MACE-MPA-0+D3(BJ) (machine-learned potential) run on ZrGeO4 (space group No. 119), under biaxial strain of +1.5% in the (110) plane finished: energy relative to the unstrained cell = 3.833 meV/atom, mean in-plane stress, positive in tension = 3.157 GPa
PET-MAD-S 1.6+D3(BJ) (machine-learned potential) run on SnTiS4 (space group No. 164), +2.4% biaxial strain in (0001), no Poisson relaxation finished: energy relative to the unstrained cell = 12.94 meV/atom, mean in-plane stress, positive in tension = 3.862 GPa
MACE-MPA-0 (machine-learned potential) run on VTi3Si4 (space group Pmmm), -0.5% biaxial strain in the (001) plane finished: energy relative to the unstrained cell = 0.376 meV/atom, mean in-plane stress, positive in tension = -0.846 GPa
revTPSS run on MgGeN2 (space group P21/c), +2% biaxial strain in the (010) plane finished: energy relative to the unstrained cell = 2.589 meV/atom, mean in-plane stress, positive in tension = 3.801 GPa
PET-OMAD-S (machine-learned potential) run on B2 RuSc, +3% biaxial strain in (111), no Poisson relaxation finished: energy relative to the unstrained cell = 25.46 meV/atom, mean in-plane stress, positive in tension = 8.056 GPa
rigid-ion Morse (force field) run on ordered BaZr0.5Ti0.5O3 (space group No. 99), under biaxial strain of -2% in the (001) plane (remark: doubtful) finished: energy relative to the unstrained cell = 12.47 meV/atom, mean in-plane stress, positive in tension = -7.575 GPa
rigid-ion Morse (force field) run on MgZnO2 (space group P3m1), +1.2% biaxial strain in the (0001) plane finished: energy relative to the unstrained cell = 1.487 meV/atom, mean in-plane stress, positive in tension = 1.556 GPa
PBE+D3(BJ) run on 3R-MoS2 (space group R3m), +1.5% biaxial strain in the (0001) plane finished: energy relative to the unstrained cell = 6.303 meV/atom, mean in-plane stress, positive in tension = 4.039 GPa
rigid-ion Morse (force field) run on BaZrSi3O9 (space group P-6c2), -4.5% biaxial strain in the (0001) plane finished: energy relative to the unstrained cell = 28.86 meV/atom, mean in-plane stress, positive in tension = -7.248 GPa
DFT-PBEsol run on IrTaTe4, two-dimensional (2D) nanosheet, +1% equibiaxial in-plane strain finished: energy relative to the unstrained cell = 2.241 meV/atom, mean in-plane stress, positive in tension = 0.917 N/m
DFT-r2SCAN run on ordered MgS0.25Te0.75 (space group No. 115), under biaxial strain of +1.5% in the (001) plane finished: energy relative to the unstrained cell = 1.572 meV/atom, mean in-plane stress, positive in tension = 0.549 GPa
PBE+D3(BJ) run on SnMoS4 (space group P-6m2), +1% biaxial strain in the (0001) plane finished: energy relative to the unstrained cell = 2.686 meV/atom, mean in-plane stress, positive in tension = 2.287 GPa